DFT results

| crystal | space group | case | functional | remark | principal ¹⁷O hyperfine value (smallest in size) [MHz] | principal ¹⁷O hyperfine value (middle in size) [MHz] | principal ¹⁷O hyperfine value (largest in size) [MHz] | core-polarization part of the isotropic ¹⁷O hyperfine coupling [MHz] |
|---|---|---|---|---|---|---|---|---|
| monoclinic HfO2 | P2_1/c | complex of a Nb atom occupying a Hf lattice site and an O vacancy, charge -3, spin 1, on the O site with 3 Hf at a mean 2.08 Å, about C1 symmetry, nucleus: O with 2 Hf at 1.99 to 2.06 Å and 1 Nb at 2.10 Å, 2.1 Å from the atom with the most spin | HSE06 hybrid DFT | the ground state is unsure | 0.70 | 2.87 | 6.25 | 0.70 |
| θ-Al2O3 | - | complex of a F atom occupying an O lattice site and H in an interstitial position, charge -1, spin 1/2, on the O site with 3 Al at a mean 1.83 Å, about C1 symmetry, nucleus: O with 4 Al at 1.80 to 1.97 Å, 1.8 Å from the atom with the most spin | HSE06 hybrid DFT | this charge is never the stable one | -83.9 | -84.8 | -104 | 3.34 |